Q: What does PET-OMat-S (machine-learned potential) give for Cs2InBiI6 in R-3?
A: The elastic constant C11 is 15.79 GPa, the elastic constant C12 is 9.84 GPa, the elastic constant C13 is 7.61 GPa, the elastic constant C33 is 11.03 GPa and the elastic constant C44 is 0.07 GPa.

Q: What does DFT (LDA) give for LaBiRu2O6 in R3 (remark: doubtful: the average over energy may be far from the value at the Fermi level itself, and can even change the other way)?
A: The density of states within about 0.4 eV of the Fermi level is 0.739 states/eV per atom.

Task: estimate the hybrid DFT (HSE06) result for substitutional Ti on the vanadium site in Cr3Si-type V3Ni (1 in 24).
Answer: density of states within about 0.4 eV of the Fermi level 0.767 states/eV per atom

Q: What does r²SCAN+D3(BJ) give for a free-standing 2D crystal of TaSn3S6Se2 in Pm (2 layers)?
A: The cleavage energy is 0.31 J/m2.